Relaxed structures from a DFT study of the reaction N2H4(g) → NH2* + NH2* (dissociative adsorption; NH2 goes to the N atom and NH2 to the In atom) at two bonded surface atoms (bare In and bare N) on clean InN(11-20)

They can include metastable forms and reference structures, such as a clean host or a free molecule. Learned potentials proposed many of the starting structures, and made any amorphous part.

A slab (H20In40N42), relaxed in r2SCAN+rVV10 with the first 32 atoms held:
102
Lattice="12.2549 0 0 0 11.4112 0 0 0 25" pbc="T T F"
H 4.277 2.294 6
H 10.405 2.294 6
H 1.85 5.147 6
H 7.978 5.147 6
H 4.277 8 6
H 10.405 8 6
H 1.85 10.852 6
H 7.978 10.852 6
H 1.5 2.487 6.607
H 7.627 2.487 6.607
H 4.628 5.34 6.607
H 10.755 5.34 6.607
H 1.5 8.193 6.607
H 7.627 8.193 6.607
H 4.628 11.046 6.607
H 10.755 11.046 6.607
In 1.021 0 7.436
In 7.149 0 7.436
N 1.021 2.165 7.436
N 7.149 2.165 7.436
In 5.106 2.853 7.436
In 11.234 2.853 7.436
N 5.106 5.018 7.436
N 11.234 5.018 7.436
In 1.021 5.706 7.436
In 7.149 5.706 7.436
N 1.021 7.87 7.436
N 7.149 7.87 7.436
In 5.106 8.558 7.436
In 11.234 8.558 7.436
N 5.106 10.723 7.436
N 11.234 10.723 7.436
In 4.051 0.037 9.195
In 10.183 0.045 9.193
N 4.103 2.198 9.226
N 10.239 2.208 9.235
In 2.065 2.894 9.2
In 8.196 2.896 9.188
N 2.024 5.056 9.226
N 8.142 5.057 9.231
In 4.064 5.742 9.2
In 10.186 5.741 9.189
N 4.115 7.906 9.231
N 10.245 7.905 9.23
In 2.074 8.597 9.196
In 8.201 8.59 9.197
N 2.01 10.76 9.234
N 8.144 10.753 9.225
N 7.131 2.19 10.933
N 11.252 5.063 10.936
In 7.113 0.023 10.963
In 1.009 0.055 10.986
N 1.053 2.22 10.981
In 5.086 2.89 10.987
In 11.26 2.894 10.992
N 5.079 5.057 10.976
In 1.04 5.761 10.981
In 7.124 5.751 10.988
N 1.064 7.931 10.984
N 7.169 7.919 10.967
In 5.12 8.601 10.983
In 11.269 8.62 10.963
N 5.059 10.769 10.978
N 11.215 10.785 10.963
In 8.176 2.883 12.694
N 8.198 5.036 12.712
In 10.216 5.763 12.704
N 10.232 7.921 12.733
N 8.161 10.738 12.738
In 4.054 0.021 12.814
In 10.182 0.048 12.773
N 4.052 2.189 12.787
N 10.202 2.209 12.752
In 2.006 2.904 12.835
N 2.076 5.063 12.771
In 4.123 5.745 12.825
N 4.103 7.904 12.774
In 2.079 8.62 12.81
In 8.193 8.567 12.792
N 2.01 10.784 12.796
In 6.965 0.134 14.301
In 0.781 0.226 14.341
In 5.268 3.029 14.321
In 0.868 5.905 14.307
In 5.357 8.654 14.338
In 11.42 8.737 14.314
N 7.181 2.187 14.498
In 11.216 3.064 14.457
N 11.205 5.163 14.502
In 7.17 5.747 14.472
N 5.087 10.704 14.544
N 0.916 2.273 14.566
N 5.173 5.069 14.557
N 7.254 7.842 14.572
N 1.073 7.944 14.568
N 11.152 10.772 14.554
H 8.392 2.83 15.486
H 9.795 5.222 15.536
N 9.23 3.351 15.9
N 8.906 4.775 15.911
H 9.37 3.033 16.855
H 8.765 5.077 16.871

A slab (H20In40N42), relaxed in r2SCAN+rVV10 with the first 32 atoms held:
102
Lattice="12.2549 0 0 0 11.4112 0 0 0 25" pbc="T T F"
H 4.277 2.294 6
H 10.405 2.294 6
H 1.85 5.147 6
H 7.978 5.147 6
H 4.277 8 6
H 10.405 8 6
H 1.85 10.852 6
H 7.978 10.852 6
H 1.5 2.487 6.607
H 7.627 2.487 6.607
H 4.628 5.34 6.607
H 10.755 5.34 6.607
H 1.5 8.193 6.607
H 7.627 8.193 6.607
H 4.628 11.046 6.607
H 10.755 11.046 6.607
In 1.021 0 7.436
In 7.149 0 7.436
N 1.021 2.165 7.436
N 7.149 2.165 7.436
In 5.106 2.853 7.436
In 11.234 2.853 7.436
N 5.106 5.018 7.436
N 11.234 5.018 7.436
In 1.021 5.706 7.436
In 7.149 5.706 7.436
N 1.021 7.87 7.436
N 7.149 7.87 7.436
In 5.106 8.558 7.436
In 11.234 8.558 7.436
N 5.106 10.723 7.436
N 11.234 10.723 7.436
In 4.057 0.037 9.195
In 10.182 0.037 9.193
N 4.113 2.2 9.231
N 10.238 2.201 9.228
In 2.074 2.891 9.193
In 8.195 2.897 9.193
N 2.017 5.054 9.229
N 8.136 5.059 9.236
In 4.06 5.744 9.199
In 10.179 5.742 9.193
N 4.112 7.907 9.229
N 10.241 7.905 9.23
In 2.072 8.596 9.195
In 8.196 8.592 9.197
N 2.015 10.759 9.23
N 8.143 10.756 9.228
In 1.008 0.044 10.979
In 7.126 0.038 10.973
N 1.055 2.213 10.971
N 7.166 2.205 10.958
In 5.121 2.901 10.98
In 11.262 2.897 10.966
N 5.071 5.066 10.975
N 11.227 5.064 10.961
In 1.02 5.756 10.981
In 7.121 5.753 10.999
N 1.049 7.923 10.972
N 7.168 7.921 10.965
In 5.12 8.601 10.981
In 11.255 8.605 10.973
N 5.077 10.77 10.968
N 11.213 10.773 10.964
N 10.216 2.2 12.743
In 10.181 5.744 12.745
In 4.07 0.032 12.794
In 10.186 0.039 12.774
N 4.1 2.195 12.77
In 2.075 2.899 12.787
In 8.187 2.904 12.755
N 2.041 5.06 12.777
N 8.16 5.057 12.75
In 4.096 5.748 12.82
N 4.092 7.908 12.767
N 10.217 7.905 12.754
In 2.066 8.594 12.796
In 8.176 8.584 12.792
N 2.035 10.757 12.766
N 8.164 10.754 12.753
In 0.84 0.181 14.327
In 6.97 0.164 14.325
In 5.291 3.039 14.338
In 11.407 3.015 14.309
In 0.82 5.874 14.329
In 5.319 8.71 14.33
In 11.406 8.746 14.318
N 1.057 2.224 14.546
N 7.205 2.21 14.536
In 7.088 5.819 14.49
N 1.041 7.911 14.549
N 5.074 10.756 14.546
N 11.188 10.785 14.545
N 5.119 5.075 14.551
N 11.153 5.063 14.559
N 7.211 7.909 14.561
H 9.555 5.281 15.619
H 8.093 3.251 15.978
N 8.619 5.198 16.075
N 8.451 3.904 16.692
H 8.565 5.897 16.811
H 9.361 3.575 17.004
